Computed values

H-decorated O vacancy near the Al2O3 interface on the As-terminated In0.5Ga0.5As(001) surface, 1.0 Å inside the amorphous Al2O3 layer from interface 1, the top As-terminated (001) In0.5Ga0.5As face by DFT-HSE06 (remark: one site in one model; a metastable level; this method missed its lab check) -> transition level above valence band of In0.5Ga0.5As (0/-1) 0.03 eV